Within DFT (r2SCAN), monoclinic Nb₁₆VTi (C2/m, No. 12) is found to have a mean distance from the V site to its 8 nearest neighbours of 2.800 Å.